Computed values

Q: What does DFT (PBEsol) give for monoclinic ordered Sn<sub>0.25</sub>Ge<sub>0.75</sub>Te (space group Cm) (-1.2% (001) biaxial strain)?
A: The largest Ge–ligand distance in the first coordination shell is 3.113 Å and the perpendicular strain ε<sub>⊥</sub> along the (001) normal is 2.076 %.

Task: estimate the DFT (PBEsol) result for monoclinic ordered Sn<sub>0.375</sub>Si<sub>0.125</sub>Ge<sub>0.5</sub> (space group Cm) (uniaxial strain ∥ [010]: -1.5%).
Answer: largest Ge–ligand distance in the first coordination shell 2.649 Å and average transverse strain 0.424 %

Q: What does DFT (PBEsol) give for monoclinic ordered PtGe<sub>0.25</sub>Si<sub>0.75</sub> (space group Pm) (uniaxial strain ∥ [100]: -1%)?
A: The largest Ge–ligand distance in the first coordination shell is 2.901 Å and the average transverse strain is 0.336 %.

Task: estimate the r²SCAN+D3(BJ) result for GeBr4 (space group P21/c) (+4.5% biaxial strain in the (001) plane).
Answer: largest Ge–ligand distance in the first coordination shell 2.285 Å and perpendicular strain ε<sub>⊥</sub> along the (001) normal -2.314 %

Task: estimate the DFT (PBEsol) result for monoclinic ordered Sn<sub>0.125</sub>Ge<sub>0.125</sub>Si<sub>0.75</sub> (space group Pm) (uniaxial strain ∥ [010]: +1.5%).
Answer: largest Ge–ligand distance in the first coordination shell 2.568 Å and average transverse strain -0.353 %

Task: estimate the DFT (PBE) result for monoclinic C5 Ge1 Si6 (space group Cm) (+1.2% (001) biaxial strain).
Answer: largest Ge–ligand distance in the first coordination shell 2.280 Å and perpendicular strain ε<sub>⊥</sub> along the (001) normal -0.491 %

Task: estimate the DFT (PBE) result for monoclinic Co1 Ge2 Ni3 Si2 (space group Pm) (-0.75% (001) biaxial strain).
Answer: largest Ge–ligand distance in the first coordination shell 2.697 Å and perpendicular strain ε<sub>⊥</sub> along the (001) normal 0.733 %

Task: estimate the DFT (PBEsol) result for orthorhombic Co1 Ge1 Pd5 Si2 (space group Amm2).
Answer: largest Ge–ligand distance in the first coordination shell 2.649 Å

Q: What does r2SCAN meta-GGA give for orthorhombic Ge2 Hf1 Pt1 (space group Pmn2<sub>1</sub>)?
A: The largest Ge–ligand distance in the first coordination shell is 2.815 Å.

Q: What does r2SCAN meta-GGA give for Ge2Sb2Se5 (space group Cm) (+0.8% biaxial strain in the (010) plane)?
A: The largest Ge–ligand distance in the first coordination shell is 3.335 Å and the perpendicular strain ε<sub>⊥</sub> along the (010) normal is -0.065 %.

Q: What does DFT (PBEsol) give for monoclinic Ge1 Hf1 In2 O7 (space group Cm) (+1.5% (001) biaxial strain)?
A: The largest Ge–ligand distance in the first coordination shell is 1.796 Å and the perpendicular strain ε<sub>⊥</sub> along the (001) normal is -1.552 %.

Task: estimate the DFT (PBEsol) result for orthorhombic ordered Ta<sub>5</sub>Ge<sub>2.5</sub>Si<sub>0.5</sub> (space group Fmm2) (-1.2% (001) biaxial strain).
Answer: largest Ge–ligand distance in the first coordination shell 2.948 Å and perpendicular strain ε<sub>⊥</sub> along the (001) normal 0.931 %

Q: What does DFT (PBE) give for monoclinic ordered Sn<sub>0.5</sub>Ge<sub>0.5</sub>O<sub>2</sub> (space group P2/c) (-1% (001) biaxial strain)?
A: The largest Ge–ligand distance in the first coordination shell is 1.947 Å and the perpendicular strain ε<sub>⊥</sub> along the (001) normal is 0.758 %.

Q: What does DFT (PBEsol) give for orthorhombic Ge1 La1 Pt2 Sn1 (space group Pmm2) (uniaxial strain ∥ [001]: -3%)?
A: The largest Ge–ligand distance in the first coordination shell is 2.601 Å.

Task: estimate the DFT (PBE) result for Ge3Si5 (space group Cmm2) (at 4 GPa).
Answer: largest Ge–ligand distance in the first coordination shell 2.427 Å and volumetric change -4.499 %

Q: What does DFT (PBE) give for monoclinic Ge2 Mn1 Mo1 (space group P2<sub>1</sub>) (-1% (001) biaxial strain)?
A: The largest Ge–ligand distance in the first coordination shell is 3.123 Å and the perpendicular strain ε<sub>⊥</sub> along the (001) normal is 0.694 %.